Q: What does DFT (PBE) give for the (100) surface of Ge₂Si (Pmn2₁) (8.0 Å film, hydrogen-capped)?
A: The ionization energy is 4.59 eV.

Q: What does revPBE give for a sheet of Mn2NiPtCl8 (remark: not the ground state)?
A: The ionization energy is 6.07 eV.